Q: What does r²SCAN+rVV10 give for a nanosheet of SnGeS2Se2 in Pm, No. 6 (1-layer-thick film) (remark: doubtful)?
A: The electron affinity χ is 5.76 eV.

Q: What does HSE06@PBE give for the (100) surface plane of monoclinic arsenic(III) telluride (20.9 Å thick)?
A: The electron affinity χ is 4.18 eV.

Task: estimate the HSE06@PBE result for the (11-20) surface plane of InAlSb2 in R3m, No. 160 (9.1 Å thick).
Answer: electron affinity χ 3.65 eV

Q: What does PBEsol give for the (001) surface of SnGeO4 in P21/c (10.2 Å film)?
A: The electron affinity χ is 6.29 eV.